DFT results

With GGA-PBE, we obtain for CdZn5S3Se3 (P3m1) (sheared by +0.75% between the [1-100] and [11-20] axes) a mean distance to the nearest neighbour of 2.417 Å, a shortest distance from Zn to its first shell of neighbours of 2.346 Å and a longest distance from Zn to its first shell of neighbours of 2.480 Å. Calculations on W2PtSe2Te4 (P3m1) (in the Cr2PtSe2Te4 lattice) with rev-vdW-DF2 yield a mean distance to the nearest neighbour of 2.662 Å and a mean distance from the W site to its 6 nearest neighbours of 2.695 Å. With GGA-PBE, we obtain for VTa3Si4 (Pmm2) (in the HfTa3Si4 lattice) a mean distance to the nearest neighbour of 2.652 Å and a mean distance from the V site to its 10 nearest neighbours of 2.766 Å. With GGA-PBE, we obtain for PdAu3 (C2/m) (under biaxial strain of +2.4% in the (100) plane, other dimensions fixed) a mean distance to the nearest neighbour of 2.890 Å, a shortest distance from Pd to its first shell of neighbours of 2.888 Å and a longest distance from Pd to its first shell of neighbours of 3.037 Å. With r²SCAN, we obtain for ordered Sn0.25Ge0.75 (P63mc) (+3% strain along the [0001] axis, no transverse cell relaxation) a mean distance to the nearest neighbour of 2.536 Å, a shortest distance from Ge to its first shell of neighbours of 2.495 Å and a longest distance from Ge to its first shell of neighbours of 2.729 Å. With DFT-LDA, we obtain for an ultrathin sheet of Mo3S4Se2 (isotropic in-plane strain of +0.5%) a mean distance to the nearest neighbour of 2.406 Å, a height between the outermost atoms of 3.258 Å, a shortest distance from Se to its first shell of neighbours of 2.499 Å and a longest distance from Se to its first shell of neighbours of 2.504 Å. Calculations on Ba2ZrSnO6 (Fm-3m) (sheared by +1.2% between the [001] and [110] axes) with r²SCAN yield a mean distance to the nearest neighbour of 2.246 Å, a shortest distance from Ba to its first shell of neighbours of 2.932 Å and a longest distance from Ba to its first shell of neighbours of 2.960 Å. With GGA-PBE, we obtain for a sheet of V2O5 (+3% uniaxial strain along a shortest lattice vector, other dimensions held) a mean distance to the nearest neighbour of 1.708 Å, a height between the outermost atoms of 4.354 Å, a shortest distance from V to its first shell of neighbours of 1.573 Å and a longest distance from V to its first shell of neighbours of 1.573 Å.